Simulation summary

crystal, space group, case, functional, remark, result
Nb3Si2, P4/mbm, r2SCAN structure, r2SCAN, -, "product of bulk resistivity and electron mean free path for current along a, with constant mean free path 11.1 ×10⁻¹⁶ Ω m²; product of bulk resistivity and electron mean free path for current along c, with constant mean free path 18.8 ×10⁻¹⁶ Ω m²; ρλ product (constant mean free path, from the direction-averaged conductivity) 12.8 ×10⁻¹⁶ Ω m²"
anatase TiO2/ZrO2 (100) superlattice, -, "1 and 1 cation planes in turn, stress-free, space group P21/m, the ideal anatase cell's axes", LDA, the same calculation in PBEsol on the r2SCAN+rVV10 structure missed its lab check, ion-clamped dielectric constant in the a direction 5.39; ε∞ (E ∥ b) 5.52; c-axis electronic dielectric constant 5.11
reduced-density amorphous InGaZnO4 (ρ = 5.53 g cm⁻³), -, "Zn atom (bonded to 4 O; 3.95 Å from the defect) at an O vacancy (charge +2; the missing O was bonded to 1 Ga and 3 Zn; nearest metals Ga at 2.3 Å, Zn at 2.6 Å, Zn at 3.1 Å, Zn at 3.5 Å and Ga at 3.6 Å)", r2SCAN, such values missed their lab check; a learned potential made the glass, ⁶⁷Zn NMR quadrupolar coupling parameter C_Q 22.7 MHz; electric field gradient asymmetry parameter 0.81
Mo(110): cyclo[C(CHCH)CHCHCHCHCH]* → cyclo[C(CCH)CHCHCHCHCH]* + H*, -, -, r²SCAN+rVV10//rev-vdW-DF2, the same calculation in rev-vdW-DF2 missed its lab check, "forward barrier Ea,fwd, referenced to the adsorbed reactant 0.46 eV"
gaseous BiO⁻, -, "triplet, anion of: bismuth monoxide", ωB97X-D3(BJ), -, zero point energy (ZPE) 0.044 eV; harm. freq. 706 cm^-1
wurtzite InN, P63mc, "interstitial Si, with the pure elements as reservoirs", HSE06, an unsure finite-size correction; a lower state may be missing; not checked against measurements, "midgap formation energy -0.99 eV; equilibrium charge state for a mid-gap Fermi level 4 e; defect formation energy ΔHD,q (q = +4, EF = EV) -2.35 eV"
gaseous TiCp(OH), -, name: (cyclopentadienyl)(hydroxo)titanium, PBE0-D3(BJ)//ωB97X-D3(BJ), "the singlet is spin-contaminated, so the true gap is probably about twice this", Eel(S = 0) − Eel(S = 1) 0.31 eV
Al₈Mo₃, "C2/m, monoclinic", "chlorine-on-aluminum substitution, Al sublattice 4i, first neighbor Mo, first-neighbor distance 2.55 Å, cell choice β = 101°", RPBE, not checked against measurements, "E_f − E_f,min for Cl sites, Al-rich limit bounded by zero native defect formation energy 2.76 eV; E_f − E_f,min for Cl sites, Mo-rich limit bounded by zero native defect formation energy 0.39 eV; formation energy above that of the most favorable Cl site, for chemical potentials at the middle of their allowed range 1.13 eV"